r2SCAN+DMFT on the frontier bands at 600 K, paramagnetic run on LaMoO3 in Pnma, No. 62, bands: r2scan, kelvin: 600 finished: paramagnetic DMFT energy gap in a low-energy model of the frontier bands = 1.9 eV, single-axis long-lived local moment of the paramagnetic phase with the frontier bands treated in DMFT = 2.9 μ_B